crystal	case	theory	remark	result
Ge in place of one Si atom 1.9 Å below the Si-terminated PtSi(011) surface	axes b < a < c	r2SCAN+rVV10 on rescaled rev-vdW-DF2 geometries	the same calculation in rev-vdW-DF2 missed its lab check on pure metals	substitution energy (Ge taken from solid Ge, Si returned to solid Si) 0.51 eV; segregation energy (from the like site 5.1 Å deep, negative if this site is favored) 0.04 eV
substitutional platinum impurity on a host site 2.2 Å below the stepped (211) face of rhodium	-	RPBE on rescaled rev-vdW-DF2 geometries	the same calculation in rev-vdW-DF2 missed its lab check on pure metals	substitution energy (Pt taken from solid Pt, Rh returned to solid Rh) -0.05 eV; segregation energy (from the like site 4.5 Å deep, negative if this site is favored) 0.01 eV
Mo substituting for one Rh atom at a depth of 0.2 Å in Al/Rh-terminated RhAl(110)	-	BEEF-vdW on rescaled rev-vdW-DF2 geometries	the same calculation in rev-vdW-DF2 missed its lab check on pure metals	substitution energy (Mo taken from solid Mo, Rh returned to solid Rh) 2.79 eV; segregation energy (from the like site 4.3 Å deep, negative if this site is favored) 0.24 eV
Ir in place of one Ru atom 1.3 Å below the Al-terminated RuAl(100) surface	-	BEEF-vdW on rescaled rev-vdW-DF2 geometries	the same calculation in rev-vdW-DF2 missed its lab check on pure metals	substitution energy (Ir taken from solid Ir, Ru returned to solid Ru) -0.58 eV
substitutional titanium impurity on a host site 0.7 Å below the stepped (211) face of iridium	-	BEEF-vdW on rescaled rev-vdW-DF2 geometries	the same calculation in rev-vdW-DF2 missed its lab check on pure metals	substitution energy (Ti taken from solid Ti, Ir returned to solid Ir) -2.56 eV; segregation energy (from the like site 4.6 Å deep, negative if this site is favored) -0.13 eV
one Ni atom occupying the Al lattice site 4.2 Å below the Al/Ni-terminated (110) face of NiAl	-	rev-vdW-DF2	this method missed its lab check on pure metals	substitution energy (Ni taken from ferromagnetic solid Ni, Al returned to solid Al) 1.08 eV
CsCl-type RuSi(110) slab with one Ta-for-Ru substitution 0.2 Å below its Ru/Si-terminated surface	-	rev-vdW-DF2	this method missed its lab check on pure metals	substitution energy (Ta taken from solid Ta, Ru returned to solid Ru) 0.89 eV; segregation energy (from the like site 4.2 Å deep, negative if this site is favored) -1.02 eV
Al3Ti(110) slab with one Ru atom substituted at the Ti site 1.3 Å below its Al-terminated surface	-	r2SCAN+rVV10 on rescaled rev-vdW-DF2 geometries	the same calculation in rev-vdW-DF2 missed its lab check on pure metals	substitution energy (Ru taken from solid Ru, Ti returned to solid Ti) -0.20 eV; segregation energy (from the like site 4.0 Å deep, negative if this site is favored) -0.02 eV
substitutional Sn on the Ta site in amorphous Ta2N	unweighted average over sites	PBEsol on r2SCAN geometries	not checked against measurements; a learned potential made the glass	substitution energy (against bulk Sn and bulk Ta) 2.23 eV
N substituting for one Ti atom at a depth of 0.4 Å in Si/Ti-terminated TiSi(210)	axes b < c < a, N relaxes off the site	RPBE on rescaled rev-vdW-DF2 geometries	the same calculation in rev-vdW-DF2 missed its lab check on pure metals	substitution energy (N taken from gaseous NH3 minus 3/2 H2, Ti returned to solid Ti) 3.19 eV; segregation energy (from the like site 5.1 Å deep, negative if this site is favored) -1.04 eV
B in place of one W atom 2.2 Å below the W(110) surface	B relaxes off the site	rev-vdW-DF2	this method missed its lab check on pure metals	substitution energy (B taken from gaseous BH3 minus 3/2 H2, W returned to solid W) 1.42 eV; segregation energy (from the like site 4.4 Å deep, negative if this site is favored) -0.05 eV
Ta substituting for one Si atom at a depth of 3.0 Å in Co/Si-terminated CoSi(100)	-	BEEF-vdW on rescaled rev-vdW-DF2 geometries	the same calculation in rev-vdW-DF2 missed its lab check on pure metals; the clean slab may be magnetic	substitution energy (Ta taken from solid Ta, Si returned to solid Si) 1.23 eV